a parallel bilayer of GaSe-type AlS on H-MoTe2 midway between AbA BccB and AbA CaaC stacking (sites lettered from the bottom, anions in capitals, strained to a common lattice) was studied in optB86b-vdW (remark: not checked against measurements; sensitive to the choice of valence shells), where its energy relative to AbA BccB stacking equals 18.13 meV per unit cell and its van der Waals gap (distance between facing atomic planes) equals 3.472 Å.